First-principles data

| compound | symmetry | system | experiment | functional | remark | result |
|---|---|---|---|---|---|---|
| carbon dioxide (CO2) | Pnma, #62 | at 2 GPa | - | HSE06+D3 | - | calculated energy gap 8.5 eV |
| In2YLaS6 | Pmn2_1, #31 | - | - | r2SCAN | doubtful: the cell and its end members may not have kept one structure | mixing energy relative to YInS3 and LaInS3 in the Pnma structure 2.032 meV/atom |
| Mo3Se3S2Te | P1, #1 | on the lattice of Hf3Se3S2Te | - | rVV10 | without LO-TO splitting | highest optical phonon frequency at Γ 420 1/cm |
| Pb2HgZnO6 | R3, #146 | - | - | LDA | - | volume 13 Å³/atom |
| LaSrPS | R3m, #160 | - | - | r²SCAN+SOC | - | hole conductivity effective mass (directional harmonic mean) 0.756 m_e |
| TiSc2Te4 | Cmmm, #65 | - | - | r2SCAN | - | E_f -1.2 eV atom⁻¹ |
| Cd2Pb4S3Se3 | C2/m, #12 | +0.75% uniaxial strain along [010] | - | r2SCAN | - | energy difference ΔE with respect to the unstrained lattice 0.311 meV/atom; uniaxial stress (+ tensile, − compressive) 0.513 GPa |
| magnesium orthogermanate (Mg2GeO4) | Fd-3m, #227 | +1.2% uniaxial strain along [001] | Mg2GeO4 (spinel, Fd-3m): optical gap 5.1 eV (film, spectroscopic ellipsometry) | LDA | - | calculated energy gap 3.2 eV |
| Co2MoTi | Cmmm, #65 | - | - | LAK | - | volume 13 Å³/atom |
| Ga2ScZr6O3 | C2/m, #12 | - | - | HISS | - | DOS near E_F (about ±0.4 eV) 0.393 states/eV per atom |
| GaFe | P6/mmm, #191 | - | - | PBEsol | - | DOS near E_F (about ±0.2 eV) 0.516 states/eV per atom; DOS spin polarization near E_F -10.71 %; polycrystalline shear modulus in the Voigt-Reuss-Hill approximation 71.22 GPa; E_Hill 182.9 GPa; C11 265.4 GPa; C12 123.1 GPa |
| V6CrMo3 | Amm2 | - | - | PBEsol | - | bulk modulus 228 GPa |
| AuTi5 | Cmmm, #65 | - | - | r²SCAN+SOC | - | DOS near E_F (about ±0.2 eV) 1.344 states/eV per atom |
| Al3Ta2Si | Fmmm, #69 | - | - | PET-MAD-S 1.6 (machine-learned potential) | - | lowest zone-center optical phonon frequency (negative if imaginary) 34.55 1/cm |
| InSbS4 | P2/m, #10 | - | - | rVV10 | - | calculated energy gap 0.2 eV |
| SnSi2Ge2 | Cm, #8 | - | - | PET-OMAD-S (machine-learned potential) | - | polycrystalline shear modulus in the Voigt-Reuss-Hill approximation 34.74 GPa; E_Hill 88.51 GPa; frequency of the highest optical mode at Γ in the computed cell 386.9 1/cm; mixing energy relative to SnSi4 and SnGe4 in the C2/m structure 9.266 meV/atom; Poisson's ratio (Hill) 0.274; empirical Vickers hardness estimate 5.246 GPa |
| AlCaF6 | Fm-3m, #225 | +1.5% uniaxial strain along [111], other dimensions held | - | TPSS | - | calculated energy gap 0.0 eV |
| GaIn2PSb2 | Cm, #8 | - | - | r2SCAN | - | volume 30 Å³/atom |
| SrAuPtSi2 | I-4m2 | on the lattice of SrAuCuSi2 | - | r2SCAN | - | DOS near E_F (about ±0.2 eV) 0.446 states/eV per atom; unscreened plasma energy averaged over polarisation directions 5.284 eV; Drude ħω_p (ab-plane component) 5.320 eV; ħω_p,c 5.211 eV; product of resistivity and electron mean free path, averaged over directions 13.40 10⁻¹⁶ Ω m²; in-plane ρλ product 13.17 10⁻¹⁶ Ω m² |
| AlAuNi2 | P4/mmm, #123 | - | - | SevenNet-0 (machine-learned potential) | without LO-TO splitting | highest optical phonon frequency at Γ 272 1/cm |
| rhombohedral KIO3 | R3m | - | KIO3 (P1): optical gap 4.02 eV (single crystal, 298 K, optical absorption edge) | rSCAN | - | calculated direct gap E_g,dir 2.840 eV |
| Al4Ru3Fe | P4/mmm, #123 | on the lattice of FeNi3Al4 | - | SCAN | - | magnetization M 0.1 μ_B/atom |
| Zn2TiGe | C2/m, #12 | - | - | r²SCAN+D3(BJ)-ATM | - | DOS near E_F (about ±0.4 eV) 0.330 states/eV per atom |
| AlInBP3 | Cm, #8 | - | - | PET-MAD-S 1.6 (machine-learned potential) | - | bulk modulus 92 GPa |